According to HSE06 hybrid DFT, the H(O) defect (4-fold site) in wolframite-type InO₄V [P2/c, no. 13] (1 out of 32) (remark: doubtful: the cells may differ in a second way, such as a distortion that only some of them made, so their differences needn't come from the stated change) has a lattice constant a of 4.754 Å, a lattice constant b of 5.743 Å, a lattice constant c of 5.074 Å and a change in volume per atom of 4.673 %.
At the r2SCAN+D3(BJ) level, AuI [Cmcm, no. 63] shows a lattice constant a of 6.764 Å, a lattice constant b of 7.068 Å and a lattice constant c of 5.677 Å.
At the GGA-PBEsol level, Ta2VPd9 [P4/mmm] (remark: not the ground state) shows a lattice constant a of 3.901 Å and a lattice constant c of 11.68 Å.
According to r2SCAN meta-GGA, ordered Ge₀.₀₆₂₅Si₀.₉₃₇₅ [R3, no. 146] has a lattice constant a of 9.429 Å and a lattice constant c of 11.54 Å.
According to r2SCAN meta-GGA, Mg2CoAl3 [P63/mmc] has a lattice constant a of 5.226 Å and a lattice constant c of 8.114 Å.
According to r2SCAN meta-GGA, ordered CdSe₀.₇₅Te₀.₂₅ [Cm, no. 8] has a lattice constant a of 16.32 Å, a lattice constant b of 4.421 Å, a lattice constant c of 7.635 Å, a density of 5.552 g/cm³, a mean distance to the nearest neighbour of 2.683 Å and a β of the conventional cell of 117.9 °.
At the r2SCAN meta-GGA level, the Be(Si) defect (site 4 of 8) in 24R-CSi (3.12% Be doping) shows a lattice constant a of 3.074 Å, a lattice constant c of 60.52 Å, a mean distance from the doped site to its 4 nearest neighbours of 1.927 Å and a change in volume per atom of -0.122 %.
According to r2SCAN meta-GGA, Cu₅GePt₂ [Pbam, no. 55] has a lattice constant a of 5.292 Å, a lattice constant b of 10.55 Å and a lattice constant c of 3.694 Å.
According to r2SCAN meta-GGA, Ir₃Rh₅ [Pmm2, no. 25] has a lattice constant a of 2.698 Å, a lattice constant b of 5.400 Å and a lattice constant c of 7.633 Å.
According to GGA-PBEsol, BrCs₂HfI₅ [I4mm, no. 107] has a lattice constant a of 8.129 Å and a lattice constant c of 11.31 Å.
At the r2SCAN meta-GGA level, the Ni(Zn) defect in Pt₇Sr₃Zn₂ [C2/m, no. 12] (1 out of 6) shows a lattice constant a of 9.595 Å, a lattice constant b of 5.540 Å, a lattice constant c of 9.138 Å, a mean distance from the doped site to its 6 nearest neighbours of 2.564 Å and a change in volume per atom of -0.571 %.
According to r2SCAN meta-GGA, Br₂Cl₄Rb₂Ru [I4/mmm, no. 139] has a lattice constant a of 7.192 Å, a lattice constant c of 10.11 Å, a density of 3.644 g/cm³, a mean distance to the nearest neighbour of 2.652 Å and a shortest distance between two atoms of 2.337 Å.